r2SCAN meta-GGA predicts that TiCu2Ga5 (I4/mmm) (-0.5% biaxial strain in the (001) plane) has a V/N of 14.3 Å^3/atom.

r2SCAN meta-GGA gives Cd<sub>4</sub>BeS<sub>5</sub> (No. 119) a V/N of 22.9 Å^3/atom.